Calculated properties

Ga$_{4}$NP$_{2}$Bi (space group No. 25) by r2SCAN+D3(BJ)+SOC -> average volume per atom 19.9 Å3/atom
GaB$_{2}$NAs$_{2}$ (space group No. 156) by r²SCAN -> elastic modulus C$_{33}$ 357.8 GPa, elastic modulus C$_{44}$ 94.33 GPa, ν$_{VRH}$ 0.182, speed of sound (longitudinal, polycrystalline) 7.498 km/s, transverse elastic wave velocity in the polycrystal 4.674 km/s, θ$_{D}$ from elastic constants 649.9 K
MnIn$_{2}$S$_{2}$Se$_{2}$ (space group No. 1), with the lattice vectors of MnGa$_{2}$S$_{2}$Se$_{2}$ by SevenNet-l3i5 (machine-learned potential) (remark: without LO-TO splitting) -> highest-frequency Γ mode without LO–TO splitting 320 cm⁻¹
monoclinic gallium oxide, uniaxial [010] strain of +2% by PBEsol -> strain energy per atom 3.313 meV per atom, uniaxial stress σ (positive in tension) 4.966 GPa
AgH$_{3}$NI (space group No. 11) by r²SCAN -> highest Gamma-point phonon wavenumber of the calculated cell 3522 cm⁻¹
CsBiF$_{4}$ (space group No. 123) by r²SCAN (remark: doubtful: two programs disagree under PBEsol) -> minimum optical phonon frequency ω$_{min}$ at the Γ point (imaginary modes negative) -33.71 cm⁻¹
Tl$_{2}$H$_{2}$I$_{3}$Br (space group No. 42) by rVV10 -> mixing energy relative to TlHBr$_{2}$ and TlHI$_{2}$ in the I4/mcm structure 3.553 meV per atom
SrLaAuSTe2 (space group Cmcm), +1.6% biaxial strain in the (001) plane, other dimensions held by PBEsol (remark: without LO-TO splitting) -> highest-frequency Γ mode without LO–TO splitting 240 cm⁻¹